DFT results

| Crystal | System | Functional | Remark | Total net spin on hafnium atoms [electrons] | Total net spin on lanthanum atoms [electrons] | Total net spin on oxygen atoms [electrons] |
|---|---|---|---|---|---|---|
| baddeleyite-type hafnium dioxide | La on the Hf site (La_Hf), spin-3/2 center with charge +2 and roughly C1 symmetry | PBEsol on HSE06 geometries | a lower, rearranged state exists | -0.09 | 0.05 | 3.04 |